Compound; System; Method; Remark; Result
aqueous equilibrium [Ce(C2H5NO2)(OH)(H2O)5]³⁺ + C2H4NO2⁻ ⇌ [Ce(C2H5NO2)2(OH)2(H2O)4]²⁺; ligand, in any protonation state: glycinate; PBE0-D3(BJ)/SMD//B3LYP-D4 with no outer waters; "the same calculation in ωB97M-V/SMD missed its lab check; the method's mean absolute error on like measurements is 10.0 log units"; log stability constant (log₁₀ K) at 25 °C 14.7
ligand exchange [Ge(H2O)4]²⁺ + C4H4O6²⁻ ⇄ [Ge(C4H4O6)(H2O)]⁰ + 3 H2O in aqueous medium; ligand, in any protonation state: L-tartrate; PBE0-D3(BJ)/SMD//B3LYP-D4 with 12 explicit outer waters; "the same calculation in ωB97M-V/SMD missed its lab check; the method's mean absolute error on like measurements is 3.3 log units"; log stability constant (log₁₀ K) at 25 °C 14.3
inner-sphere complex formation in water ([Cr(H2O)6]³⁺ + I⁻ ⇌ [CrI(H2O)5]²⁺ + H2O); -; r²SCAN-D4/SMD//B3LYP-D4 with no outer waters; "the same calculation in ωB97M-V/SMD missed its lab check; the method's mean absolute error on like measurements is 10.1 log units"; log stability constant (log₁₀ K) at 25 °C 4.7
[Ti(H2O)6]^3+ + C2O4^2- = [Ti(C2O4)(H2O)4]^+ + 2 H2O (aqueous); ligand, in any protonation state: oxalate; r²SCAN-D4/SMD//B3LYP-D4 with 12 explicit outer waters; "the same calculation in ωB97M-V/SMD missed its lab check; the method's mean absolute error on like measurements is 2.9 log units"; log stability constant (log₁₀ K) at 25 °C 10.6
the aqueous equilibrium [Sn(C2H3N3)(H2O)3]²⁺ + C2H3N3 ⇌ [Sn(C2H3N3)2(H2O)3]²⁺; ligand, in any protonation state: 1,2,4-triazole; ωB97M-V/C-PCM//B3LYP-D4 with no outer waters; the same calculation in ωB97M-V/SMD missed its lab check; log stability constant (log₁₀ K) at 25 °C 5.4
binding of C2O4²⁻ to [Cr(C2O4)(H2O)4]⁺ in water to give [Cr(C2O4)2(H2O)2]⁻ and 2 H2O; ligand, in any protonation state: oxalate; ωB97M-V/C-PCM//B3LYP-D4 with no outer waters; "the same calculation in ωB97M-V/SMD missed its lab check; a structure keeps a stray imaginary mode"; log stability constant (log₁₀ K) at 25 °C 29.7
the aqueous equilibrium [Cd(C2H3N3)(H2O)5]²⁺ + C2H3N3 ⇌ [Cd(C2H3N3)2(H2O)4]²⁺ + H2O; ligand, in any protonation state: 1,2,4-triazole; LC-ωPBE-D3(BJ)/SMD//B3LYP-D4 with no outer waters; "the same calculation in ωB97M-V/SMD missed its lab check; the method's mean absolute error on like measurements is 10.4 log units"; log stability constant (log₁₀ K) at 25 °C 0.9
ligand exchange [VO(H2O)5]²⁺ + C6H4O2²⁻ ⇄ [VO(C6H4O2)(H2O)3]⁰ + 2 H2O in aqueous medium; ligand, in any protonation state: catecholate; r²SCAN-D4/SMD//B3LYP-D4 with no outer waters; "the same calculation in ωB97M-V/SMD missed its lab check; the method's mean absolute error on like measurements is 10.1 log units"; log stability constant (log₁₀ K) at 25 °C 41.2
association of the [Ge(H2O)4]²⁺ and C6H5O7³⁻ ions in water to form [Ge(C6H5O7)]⁻ with loss of 4 H2O; ligand, in any protonation state: citrate; ωB97M-V/C-PCM//B3LYP-D4 with no outer waters; the same calculation in ωB97M-V/SMD missed its lab check; log stability constant (log₁₀ K) at 25 °C 60.3
aqueous equilibrium [Hg(C2O4)(H2O)3] + C2O4²⁻ ⇌ [Hg(C2O4)2(H2O)2]²⁻ + H2O; ligand, in any protonation state: oxalate; PBE0-D3(BJ)/SMD//B3LYP-D4 with no outer waters; "the same calculation in ωB97M-V/SMD missed its lab check; the method's mean absolute error on like measurements is 10.0 log units"; log stability constant (log₁₀ K) at 25 °C 9.3
ligand exchange reaction [Ir(H2O)6]³⁺ + C2H3O2⁻ → [Ir(C2H3O2)(H2O)5]²⁺ + H2O in water; ligand, in any protonation state: acetate; r²SCAN-D4/SMD//B3LYP-D4 with 12 explicit outer waters; "the same calculation in ωB97M-V/SMD missed its lab check; the method's mean absolute error on like measurements is 2.9 log units"; log stability constant (log₁₀ K) at 25 °C 6.6
aqueous complexation reaction [Sn(H2O)5]2+ + NH2OH = [Sn(NH2OH)(H2O)4]2+ + H2O; ligand, in any protonation state: hydroxylamine; DLPNO-CCSD(T)/CBS//B3LYP-D4 plus ωB97M-V/SMD solvation with no outer waters; "the same calculation in ωB97M-V/SMD missed its lab check; the method's mean absolute error on like measurements is 9.5 log units"; log stability constant (log₁₀ K) at 25 °C 5.0
displacement of 2 H2O from aqueous [Ce(H2O)8]³⁺ by one C2H6O2 to form [Ce(C2H6O2)(H2O)6]³⁺; ligand, in any protonation state: ethylene glycol; PBE0-D3(BJ)/SMD//B3LYP-D4 with 12 explicit outer waters; "the same calculation in ωB97M-V/SMD missed its lab check; the method's mean absolute error on like measurements is 3.3 log units"; log stability constant (log₁₀ K) at 25 °C 3.6
reaction [Bi(H2PO4)(H2O)7]²⁺ + H2PO4⁻ ⇌ [Bi(H2PO4)2(H2O)4]⁺ + 3 H2O in aqueous solution; ligand, in any protonation state: phosphate; r²SCAN-D4/SMD//B3LYP-D4 with 12 explicit outer waters; "the same calculation in ωB97M-V/SMD missed its lab check; the method's mean absolute error on like measurements is 2.9 log units"; log stability constant (log₁₀ K) at 25 °C 1.5
the aqueous equilibrium [Ce(H2O)8]³⁺ + C6H8N3O2⁻ ⇌ [Ce(C6H8N3O2)(H2O)7]²⁺ + H2O; ligand, in any protonation state: L-histidinate; PBE0-D3(BJ)/SMD//B3LYP-D4 with no outer waters; "the same calculation in ωB97M-V/SMD missed its lab check; the method's mean absolute error on like measurements is 10.0 log units"; log stability constant (log₁₀ K) at 25 °C 10.5
the aqueous equilibrium [In(H2O)6]³⁺ + C5H8NO2⁻ ⇌ [In(C5H8NO2)(H2O)4]²⁺ + 2 H2O; ligand, in any protonation state: L-prolinate; r²SCAN-D4/SMD//B3LYP-D4 with 12 explicit outer waters; "the same calculation in ωB97M-V/SMD missed its lab check; the method's mean absolute error on like measurements is 2.9 log units"; log stability constant (log₁₀ K) at 25 °C 9.5
aqueous equilibrium [Sc(H2O)7]³⁺ + Cl⁻ ⇌ [ScCl(H2O)5]²⁺ + 2 H2O; -; r²SCAN-D4/SMD//B3LYP-D4 with 12 explicit outer waters; "the same calculation in ωB97M-V/SMD missed its lab check; the method's mean absolute error on like measurements is 2.9 log units"; log stability constant (log₁₀ K) at 25 °C -2.0
equilibrium [Mg(H2O)6]²⁺ + C10H12N2O8⁴⁻ ⇌ [Mg(C10H12N2O8)(H2O)]²⁻ + 5 H2O in aqueous solution; ligand, in any protonation state: ethylenediaminetetraacetate; ωB97M-V/SMD//B3LYP-D4 with 12 explicit outer waters; "this method missed its lab check; the method's mean absolute error on like measurements is 2.5 log units"; "log stability constant (log₁₀ K) at 25 °C 26.0; standard reaction free energy ΔG° at 25 °C -148.7 kJ/mol"
aqueous complexation reaction [Cu(NH2OH)2(H2O)4]2+ + NH2OH = [Cu(NH2OH)3(H2O)3]2+ + H2O; ligand, in any protonation state: hydroxylamine; ωB97M-V/C-PCM//B3LYP-D4 with no outer waters; the same calculation in ωB97M-V/SMD missed its lab check; log stability constant (log₁₀ K) at 25 °C 2.2
ligand exchange reaction [Rh(H2O)6]³⁺ + C2H2N3⁻ → [Rh(C2H3N3)(OH)(H2O)4]²⁺ + H2O in water; ligand, in any protonation state: 1,2,4-triazole; ωB97M-V/C-PCM//B3LYP-D4 with no outer waters; the same calculation in ωB97M-V/SMD missed its lab check; log stability constant (log₁₀ K) at 25 °C 39.0
ligand exchange reaction [Ce(H3SiO4)(H2O)7]³⁺ + H3SiO4⁻ → [Ce(H3SiO4)2(H2O)6]²⁺ + H2O in water; ligand, in any protonation state: silicate; ωB97M-V/SMD//B3LYP-D4 with 12 explicit outer waters; "this method missed its lab check; the method's mean absolute error on like measurements is 2.5 log units"; "log stability constant (log₁₀ K) at 25 °C 9.2; standard reaction free energy ΔG° at 25 °C -52.7 kJ/mol"
the aqueous equilibrium [Co(H2O)6]³⁺ + C10H12N2O8⁴⁻ ⇌ [Co(C10H12N2O8)]⁻ + 6 H2O; ligand, in any protonation state: ethylenediaminetetraacetate; ωB97M-V/C-PCM//B3LYP-D4 with no outer waters; the same calculation in ωB97M-V/SMD missed its lab check; log stability constant (log₁₀ K) at 25 °C 113.3
the aqueous equilibrium [Ba(H2O)9]²⁺ + HO2⁻ ⇌ [Ba(HO2)(H2O)8]⁺ + H2O; ligand, in any protonation state: peroxide; PBE0-D3(BJ)/SMD//B3LYP-D4 with no outer waters; "the same calculation in ωB97M-V/SMD missed its lab check; the method's mean absolute error on like measurements is 10.0 log units"; log stability constant (log₁₀ K) at 25 °C 5.7
aqueous 1:1 reaction of [V(H2O)6]³⁺ with the HPO4²⁻ anion yielding [V(H2PO4)(OH)(H2O)4]⁺ plus H2O; ligand, in any protonation state: phosphate; r²SCAN-D4/SMD//B3LYP-D4 with no outer waters; "the same calculation in ωB97M-V/SMD missed its lab check; the method's mean absolute error on like measurements is 10.1 log units"; log stability constant (log₁₀ K) at 25 °C 28.8